Crystal; Space group; System; Functional; Remark; Result; measured
L12 LuAl₃; -; using the LuGa₃ cell parameters; GGA-PBEsol; doubtful; Fermi-surface average of v_F 7.444 10⁵ m/s; -
tetragonal La₃YO₄Cl₄; I4mm; -; GGA-PBE; -; "D_calc 5.106 g/cm³; average distance from each atom to its closest neighbor 2.592 angstrom; unit-cell parameter a 5.766 angstrom; length of lattice vector c 13.92 angstrom; average Y-site bond length (4 nearest neighbors) 2.252 angstrom"; -
trigonal TaSi₄C₅; P3m1; -; GFN1-xTB (tight binding); -; "density of states N(E) averaged over approximately E_F ± 0.2 eV 0.323 states/eV per atom; G_VRH 96.02 GPa; Young's modulus (Voigt–Reuss–Hill average) 245.4 GPa; c11 341.6 GPa; c12 119.7 GPa; c13 88.89 GPa"; -
triclinic AgBiV₄O₁₂ (silver bismuth vanadium oxide); P-1; under uniaxial strain of -1.5% in the [010] direction; GGA-PBE; -; "energy difference ΔE with respect to the unstrained lattice 1.224 meV/atom; longitudinal stress in uniaxial tension (+) or compression (−) -1.527 GPa"; -
tetragonal SrFeSiO₂; P4/mmm; -; GGA-PBEsol; -; "density of states N(E) averaged over approximately E_F ± 0.2 eV 0.546 states/eV per atom; spin polarization near the Fermi level -25.49 %; maximum local spin moment 2.362 Bohr magnetons"; -
triclinic SnGe₂SiO₈; P-1; +1% (001) biaxial strain; GGA-PBEsol; -; "distance from O to its farthest first-shell neighbor 2.072 angstrom; (001) out-of-plane strain -0.672 %"; -
rhombohedral Li₈HfO₆ (lithium hafnium oxide); R-3; -; GGA-PBE; -; direction-averaged hole mass m_h (harmonic mean) 1.297 mₑ; -
orthorhombic Cd₃F₂Br₂Cl₂; Fmmm; under uniaxial strain of -1% in the [001] direction; LDA; -; "energy difference ΔE with respect to the unstrained lattice 0.523 meV/atom; longitudinal stress in uniaxial tension (+) or compression (−) -0.633 GPa"; -
trigonal Al₂PAs; P3m1; under uniaxial strain of -1.6% in the [0001] direction; HSE06@PBE; -; calculated electronic band gap 2.35 eV; -
tetragonal Al-Co-Ni compound Al₂CoNi; P4/mmm; -; GGA-PBE; doubtful; Fermi-surface average of v_F 3.751 10⁵ m/s; -
2H-GaSb; -; -; WC; -; lowest Γ-point phonon frequency excluding acoustic modes (imaginary reported as negative) 34.88 cm^-1; -
B2 AgLa; -; -1% (001) biaxial strain; GGA-PBE; -; lowest Γ-point phonon frequency excluding acoustic modes (imaginary reported as negative) 94.07 cm^-1; -
rutile TiO₂; -; -3% (001) biaxial strain; PW91; -; "direction-averaged hole mass m_h (harmonic mean) 1.855 mₑ; energy difference ΔE with respect to the unstrained lattice 22.04 meV/atom; avg. in-plane stress (+ = tension) -11.37 GPa"; unstrained TiO2 (anatase, I41/amd): hole mass = 0.8 m_e (298 K)
tetragonal Ni₂PO₅; I4₁/amd; -; PBE+U; -; "unit-cell parameter a 5.359 angstrom; length of lattice vector c 12.08 angstrom"; -
Na2O; Pn-3m; -; HSE; -; calculated smallest valence-to-conduction band gap at the same k-point 1.768 eV; -
tetragonal Pb₂HfNbO₆ (lead hafnium niobium oxide); P4mm; at 9 gigapascals; GGA-PBE; -; "D_calc 9.734 g/cm³; average distance from each atom to its closest neighbor 2.180 angstrom; shortest Pb nearest-neighbor distance 2.867 angstrom"; -
tetragonal Th-Au-Al compound ThAu₂Al₂; P4/nmm; -1.5% (110) biaxial strain; GGA-PBEsol; -; lowest Γ-point phonon frequency excluding acoustic modes (imaginary reported as negative) 47.64 cm^-1; -
trigonal Ga₂Al₂N₃As; P3m1; under uniaxial strain of -1% in the [11-20] direction; GGA-PBE; -; "density of states N(E) averaged over approximately E_F ± 0.2 eV 0.158 states/eV per atom; energy difference ΔE with respect to the unstrained lattice 0.758 meV/atom; longitudinal stress in uniaxial tension (+) or compression (−) -1.556 GPa"; -
trigonal Ba₃PbTa₂O₉ (barium lead tantalum oxide); P-3m1; -; HSE06@PBE; -; calculated smallest valence-to-conduction band gap at the same k-point 3.853 eV; -
monoclinic VSnS₄ (vanadium tin sulfide); C2/m; -; PBE+D3(BJ); -; atomic volume 19.5 Å^3/atom; -
ZnSiO3; C2/m; +3% uniaxial strain along [010]; GGA-PBE; doubtful; direction-averaged hole mass m_h (harmonic mean) 1.855 mₑ; -
rhombohedral Ru₄GeSi₃; R3; +1.2% (11-20) biaxial strain; r2SCAN0; doubtful: the step to a band edge, which was taken from another method's bands, may not hold here; calculated electronic band gap 1.38 eV; -
tetragonal Cs₃Rb₂Br₂I₃; I4/mmm; -; GGA-PBE; -; formation energy -2.02 eV per atom; -
tetragonal SrPbGe₂O₆; P4/mmm; -; r²SCAN; -; calculated electronic band gap 0.29 eV; -
trigonal Sb₂TeSe; P3m1; -; LDA; -; atomic volume 28.6 Å^3/atom; -
monoclinic Ge₄S₂SeTe; Pm; -1% (001) biaxial strain; rSCAN; -; calculated electronic band gap 0.52 eV; -
monoclinic InScO₃ (indium scandium oxide); C2/m; using the InGaO₃ cell parameters; GGA-PBEsol; -; electron effective mass 0.43 mₑ; -
GaBP2; P-4m2; -; PET-OMat-S (machine-learned potential); -; formation energy -0.20 eV per atom; -
orthorhombic Fe-Co-Ni compound FeCo₂Ni; Cmmm; -1% (001) biaxial strain; LDA; -; magnetic moment 1.66 Bohr magnetons per atom; -
trigonal Ta₂Ge (tantalum germanide); P-3m1; -; r²SCAN; doubtful: it includes the strain energy of another functional's geometry; formation energy 0.07 eV per atom; -
monoclinic Cs₂Ge₂Cl₃Br₃; Cm; -; GGA-PBEsol; doubtful; "direction-averaged optical dielectric constant 8.592; polarization-averaged long-wavelength refractive index 2.931"; -
rhombohedral Cr₃Nb₂N₅ (chromium niobium nitride); R-3m; at 3 gigapascals; GGA-PBE; -; "density of states N(E) averaged over approximately E_F ± 0.2 eV 0.399 states/eV per atom; spin polarization near the Fermi level -9.80 %; maximum local spin moment 2.331 Bohr magnetons"; -